Simulation summary

O-site H (H_O) in a low-density amorphous InGaZnO<sub>4</sub> model (5.24 g/cm³), site average by HISS + transition-state theory with r2SCAN prefactors (remark: a learned potential made the glass; not checked against measurements) -> log10 of the lowest-barrier hop's rate per second (charge +1, from H on metal to a hydroxyl, at 100 °C) -6.2, log10 of the lowest-barrier hop's rate per second (charge +1, from H on metal to a hydroxyl, at 250 °C) -0.7, log10 of the lowest-barrier hop's rate per second (charge +1, from H on metal to a hydroxyl, at 400 °C) 2.5